Simulation summary

Within DFT-PBEsol, Lu2HfIn5 (space group #65) is found to have a longitudinal sound velocity v_l (polycrystalline) of 3.532 km/s, an aggregate shear-wave velocity V_S of 1.958 km/s and a θ_D^el of 229.4 K.
Within AK13, a neutral Cd interstitial in Cd8SSeTe6 (space group R3m) (48-atom cell) is found to have a theoretical maximum bandgap in the neighbourhood of the Fermi energy of 0.703 eV and a theoretical HOMO-LUMO gap of 0.591 eV.